Calculated properties

silver niobium oxide (AgNbO3) (C2/m, #12) / r2SCAN+rVV10 / theoretical band gap Eg: 2.01 eV [observed: AgNbO3 (phase not stated): band gap 2.8 eV (approximate)]
YIrO4 (P21/c, #14) / HSE / theoretical band gap Eg: 1.19 eV
Ba18Sr35CaO54 (P1) / HSE / theoretical band gap Eg: 4.15 eV
MgBe2N2 (P-3m1, #164) / DD-RSH-CAM / theoretical band gap Eg: 6.28 eV
Cu2ZrSe3 (C2/m, #12) / r2SCAN+rVV10 / theoretical band gap Eg: 0.49 eV
Ba2CdSe3 (Pnma, #62) / HSE / theoretical band gap Eg: 2.59 eV
Ba3Bi2MgO9 (P63/mmc, #194) / HSE / theoretical band gap Eg: 2.97 eV
Mg8Hg3RhS12 (P1, #1) / HSE / theoretical band gap Eg: 2.37 eV
MgZrN2 (R-3m, #166) / evGW0 / theoretical band gap Eg: 2.22 eV
CuPN2 (I-42d, #122) / r2SCANh / theoretical band gap Eg: 3.00 eV
Sr8Mn3N8 (C2/m, #12) / r2SCAN+U / theoretical band gap Eg: 0.00 eV
CuGeAsS (Pca21, #29) / HSE / theoretical band gap Eg: 1.01 eV